CsCl-type TiCo, (221) slab by r²SCAN => work function 3.59 eV
MgHf₄Nb₆Sn₄C₈ [P2/m], (001) slab by r²SCAN => work function 4.14 eV
Ir2HfIn [I4/mmm], (100) surface by r²SCAN => work function 4.36 eV
Sc₃Ni [Pnma], (110) slab, spin-restricted by r²SCAN => work function 3.55 eV
Sc5Pt2In4 [Pbam], (310) surface by r²SCAN => work function 3.92 eV
Ba₂Th₃CSb₃ [P6₃/mcm], (101̄0) slab by r²SCAN => work function 3.29 eV
Co3Ni2BeGe3 [P63/mcm], (10-10) surface by r²SCAN => work function 4.94 eV
ScTi₆C₃O₆ [P3̄1m], (0001) slab by r²SCAN => work function 2.23 eV
ScCuBe₃Zn [P6̄m2], (112̄1) slab by r²SCAN => work function 4.38 eV
Ti₄Os₅Ge [C2/m], (001) slab by r²SCAN => work function 4.53 eV
ordered Sn₀.₂Ge₀.₈ [I4₁/a], (210) slab by r2SCAN+rVV10 => work function 4.55 eV
CaPd₆Ag [P4/mmm], (114) slab by r²SCAN => work function 4.31 eV
LuScSb₂ [P3̄m1], (011̄2) slab by r2SCAN+rVV10 => work function 4.09 eV
ZrTaC₂ [P6₃/mmc], (101̄0) slab by r²SCAN => work function 3.76 eV
CoRuP₂ [P2₁/m], (111) slab, spin-restricted by r²SCAN => work function 4.85 eV
TiSi2-type TiGe₂, (001) slab by r2SCAN+rVV10 => work function 4.21 eV